DFT results

DFT-LDA gives MnZn2I6 (P-31m, trigonal) (remark: doubtful) a harmonic average of the effective mass of holes over crystal directions of 0.984 m0.

DFT (PBEsol) gives TaNa3S2Se2 (Fmm2, orthorhombic) a harmonic average of the effective mass of holes over crystal directions of 0.704 m0, a G_VRH of 8.75 GPa, an isotropic Young's modulus in the Voigt–Reuss–Hill (VRH) scheme of 23.27 GPa, a Hill-averaged Poisson ratio of 0.330 and a longitudinal sound velocity vl (polycrystalline) of 2.901 km/s.

r2SCAN meta-GGA predicts that HfSn2GeN4 (Cm, monoclinic) has a harmonic average of the effective mass of holes over crystal directions of 0.538 m0.

HSE06 hybrid DFT gives PbSrSO6 (P312, trigonal) (remark: doubtful) a harmonic average of the effective mass of holes over crystal directions of 5.073 m0.

DFT (PBEsol) gives ordered Mg0.5Cd0.25Zn0.25Se (Cm, monoclinic) a harmonic average of the effective mass of holes over crystal directions of 0.406 m0, a G_VRH of 16.62 GPa, an isotropic Young's modulus in the Voigt–Reuss–Hill (VRH) scheme of 45.03 GPa, a Hill-averaged Poisson ratio of 0.355 and a longitudinal sound velocity vl (polycrystalline) of 4.102 km/s.

LDA (VWN) predicts that Li6S2Se (I4/mmm) has a harmonic average of the effective mass of holes over crystal directions of 0.689 m0.

AM05+U predicts that CaZnTeO5 (C2/c) (remark: doubtful) has a harmonic average of the effective mass of holes over crystal directions of 2.209 m0.

r2SCAN meta-GGA gives CrSrF6 (P312, trigonal) (remark: doubtful) a harmonic average of the effective mass of holes over crystal directions of 6.564 m0.